Calculated properties

crystal	symmetry	system	functional	remark	formation energy [eV]
rhombohedral MgYSc4Se8	No. 160	neutral vacancy on the scandium sublattice (V_Sc) (4-fold site), 28-atom cell, from the pure elements	PBEsol	-	2.8
trigonal Au3Ag7In2	No. 156	neutral vacancy on the indium sublattice (V_In) (next to 3 Ag, 3 Au and 6 In), 48-atom cell, from the pure elements	HSE06	doubtful: it includes the strain energy of another functional's geometry	-0.3
Mg4IrPdIn2	P-6m2	neutral Mg vacancy (next to 3 In, 1 Ir, 4 Mg and 3 Pd), 32-atom cell, from the pure elements	r2SCAN	-	0.8
rhombohedral Pt2AgSn4	No. 166	neutral oxygen in an interstitial position (O_i), 28-atom cell, from the pure elements	PBEsol	-	-1.1
In3AlAsSb3	C2	neutral Al-on-As antisite, 48-atom cell, from the pure elements	rev-vdW-DF2	doubtful: it includes the strain energy of another functional's geometry	1.7
rhombohedral SrLaPSe	No. 160	neutral strontium-on-lanthanum antisite defect (Sr_La), 28-atom cell, from the pure elements	MS0	doubtful: it includes the strain energy of another functional's geometry	1.9
MgSO4	Pmn21	neutral O vacancy (site 2 of 3), 24-atom cell, from the pure elements	PBEsol+D3(BJ)	doubtful: it includes the strain energy of another functional's geometry	2.9
Sr2MnFeO6	P4/mmm	neutral Mn-on-Fe antisite, 40-atom cell, from the pure elements	PBEsol	-	-1.1
monoclinic InGaAl2S6	No. 15	neutral vacancy on the indium sublattice (V_In), 40-atom cell, from the pure elements	r2SCAN	-	4.8
tetragonal PtPd5As	No. 123	neutral vacancy on the palladium sublattice (V_Pd) (11-fold site), 28-atom cell, from the pure elements	PBEsol	-	1.2
rhombohedral CaNi2P2O8	No. 148	neutral vacancy on the calcium sublattice (V_Ca), 52-atom cell, from the pure elements	r²SCAN+rVV10	doubtful: it includes the strain energy of another functional's geometry	10.2
trigonal Cd6SSe5	No. 157	neutral vacancy on the selenium sublattice (V_Se) (site 2 of 2), 36-atom cell, from the pure elements	SevenNet-l3i5+D3(BJ) (machine-learned potential)	-	2.8
orthorhombic Rh3CuAl4	No. 47	neutral vacancy on the aluminum sublattice (V_Al) (next to 4 Cu and 4 Rh), 32-atom cell, from the pure elements	HSE06	doubtful: it includes the strain energy of another functional's geometry	2.2
ZrSn3S5Se3	P3m1	neutral Se-on-Sn antisite (site 3 of 3), 36-atom cell, from the pure elements	r²SCAN+rVV10	doubtful: it includes the strain energy of another functional's geometry	2.1
hexagonal Ti2Al	No. 189	neutral vacancy on the aluminum sublattice (V_Al), 36-atom cell, Al-rich	r2SCAN	-	3.6
tetragonal Cs2TeCl4Br2	No. 139	neutral vacancy on the chlorine sublattice (V_Cl), 36-atom cell, from the pure elements	vdW-DF-cx	doubtful: it includes the strain energy of another functional's geometry	2.5
tetragonal Hf2RuSi2	No. 127	neutral ruthenium-on-silicon antisite defect (Ru_Si), 30-atom cell, from the pure elements	BLYP	doubtful: it includes the strain energy of another functional's geometry	1.7
monoclinic Ag2In2SO3	No. 6	neutral vacancy on the silver sublattice (V_Ag) (next to 1 O and 1 S), 32-atom cell, from the pure elements	SevenNet-l3i5 (machine-learned potential)	-	0.1
orthorhombic Rh3Pt13	No. 38	neutral vacancy on the platinum sublattice (V_Pt) (site 2 of 7), 32-atom cell, Rh-rich	LAK	doubtful: it includes the strain energy of another functional's geometry	0.0
tetragonal Pt2CuAl3	No. 115	neutral vacancy on the aluminum sublattice (V_Al) (next to 4 Pt), 24-atom cell, from the pure elements	r2SCAN	-	2.5
rhombohedral Y8ZnTe4Se3	No. 166	neutral zinc-on-yttrium antisite defect (Zn_Y) (next to 2 Se, 3 Te and 1 Zn), 32-atom cell, from the pure elements	PBEsol	-	2.3
monoclinic Ga2SSe2	No. 8	neutral vacancy on the selenium sublattice (V_Se) (3-fold site), 30-atom cell, from the pure elements	MACE-MPA-0 (machine-learned potential)	-	2.8
CeNiB4	I4/mmm	neutral B vacancy (4-fold site), 24-atom cell, from the pure elements	SevenNet-0 (machine-learned potential)	-	1.7
trigonal CaPt6B2	No. 162	neutral native calcium interstitial (Ca_i), 27-atom cell, from the pure elements	r²SCAN+SOC	doubtful: it includes the strain energy of another functional's geometry	-2.7